HSE06 on r2SCAN geometries run on low-density a-InGaZnO4 (ρ = 5.24 g/cm³), O atom (bonded to 2 In and 1 Ga at 1.87 to 2.15 Å), defect-free, quenched sample 6 (remark: such values missed their lab check; a learned potential made the glass) finished: ¹⁷O NMR quadrupolar coupling parameter C_Q = 4.44 MHz